Computed values

We ran rev-vdW-DF2 on H atom adsorbed on the mixed Al/Ni-terminated NiAl(110) surface with 12.8 H/nm² preadsorbed (0.94 nm² surface supercell) and found that its shortest H-Ni distance (adsorbate H, surface Ni) is 1.59 angstrom and its shortest H-Al distance (adsorbate H, surface Al) is 1.96 angstrom.